Simulation summary

HSE06-D3(BJ)//r2SCAN+rVV10 gives the ligand transfer F* + SiCl2(CH3)2 → Cl* + SiFCl(CH3)2, which hands Cl to a top La atom (originally bonded to 9 F) on (0001) facet of LaF₃ (surface unit cell of 1.33 nm²) (remark: r2SCAN+rVV10 missed its lab check on barriers; other bonds change too) an activation energy from the adsorbed state of 0.65 eV, a transition-state energy relative to the separated reactants of -0.13 eV, an Ea,rev (from the adsorbed products) of 1.34 eV and an overall barrier including desorption (largest rise from any state to a later one) of 0.86 eV.
r2SCAN+rVV10 gives Br-covered Au(100) at a coverage of 8.9 Br atoms/nm², starting from the clean surface (surface unit cell of 1.34 nm²) (remark: a rebuilt layer, which a real surface needn't reach) an initial mean Bader charge on lifted surface Au with 2 bonds to added Br of -0.05 e, a mean Bader charge on the modified surface, lifted Au bonded to 2 added Br of 0.30 e, a ⟨d_Au–Au⟩ of intact back bonds prior to surface modification (lifted surface Au bearing 2 added Br) of 2.901 angstrom and a mean interatomic distance r(Au–Au) in the intact back bonds once the surface is modified, for a lifted surface Au with 2 added Br attached of 2.703 angstrom.
r2SCAN+rVV10 predicts that one V atom on defect-free freestanding single-layer 1T-SnS₂ (saddle-point geometry for through-sheet diffusion) has a vertical distance from the sheet midplane of 0.29 angstrom, a Bader effective charge of V, positive for electron loss of 1.31 e, a V magnetic moment (Hirshfeld) of 1.08 Bohr magnetons, a total magnetisation of 1 Bohr magnetons, a distance of closest approach between V and S atoms of 2.11 angstrom and a distance of closest approach between V and Sn atoms of 2.55 angstrom.
transition-state theory on optB88-vdW//r2SCAN+rVV10 gives the reaction O-H* + Ru(C6H6)(chd) → O-Ru(chd)(C6H6·H)* (Ru(C6H6)(chd) = (benzene)(1,3-cyclohexadiene)ruthenium) on amorphous Al2O3 with 7.2 OH per nm² (1.11 nm² cell, gas at 10 Pa) (remark: r2SCAN+rVV10 missed its lab check on sticking probabilities; a lower path may exist; includes a surface proton's move; one patch of a glass that a learned potential made; the product can fall back, so it assumes a further step that takes 1 s; the slab has a lower form; with estimated vibrations) a log₁₀ of the net reaction rate per surface site (s⁻¹) at 150 °C, side reactions ignored of -12.5, a log₁₀ of the net reaction rate per surface site (s⁻¹) at 250 °C, side reactions ignored of -12.7, a log₁₀ of the net reaction rate per surface site (s⁻¹) at 350 °C, side reactions ignored of -13.1 and a log₁₀ of the net reaction rate per surface site (s⁻¹) at 450 °C, side reactions ignored of -13.4.
HSE06 predicts that Mo on Si's site in diamond cubic Si (Fd-3m) (charge -1, spin 1/2, about D2d symmetry, nucleus: Si with 4 Si at 2.35 to 2.36 Å, 4.51 Å from the atom with the most spin, mean of 8 alike) has a local spin population from Voronoi analysis of 0.000 electrons.
PBE0-D3(BJ)//ωB97X-D3(BJ) gives the gas-phase ion-pair formation e⁻ + MoO2Cl2(OMe2) → MoO2Cl(OMe2)⁺ + Cl⁻ + e⁻ (remark: not checked against measurements) a thermodynamic threshold (T = 0 K) of 7.15 eV.
r2SCAN+rVV10 gives an antiparallel bilayer of PtSe2 midway between AbC AcB and AbC BaC stacking (at +4% biaxial strain, sites lettered from the bottom, anions in capitals) (remark: not checked against measurements) a relative stacking energy (AbC AcB set to zero) of 31.25 meV per unit cell and an interlayer spacing d (between the facing atomic planes) of 2.970 angstrom.
r2SCAN + transition-state theory with r2SCAN vibrations predicts that CaSi₂ (calcium disilicide) (R3̄m) (off-stoichiometric, +0.2 at.% Si) (remark: this method missed its lab check on diffusion in compounds; a lower path may exist) has an activation energy for net-transport (non-tracer) diffusion of whole formula units in the basal plane at 300 °C of 1.24 eV, a log10 of the mass-transport (not tracer) diffusion coefficient of whole formula units in cm²/s at 100 °C in the basal plane of -20.9, a log10 of the mass-transport (not tracer) diffusion coefficient of whole formula units in cm²/s at 300 °C in the basal plane of -15.3, a log10 of the mass-transport (not tracer) diffusion coefficient of whole formula units in cm²/s at 400 °C in the basal plane of -13.5, a pre-exponential factor of the net-transport (non-tracer) diffusion coefficient of whole formula units in the basal plane of 4e-05 cm²/s and a diffusional activation volume, net transport of stoichiometric formula units rather than tracer, in-plane (basal) of -0.42 atomic volumes.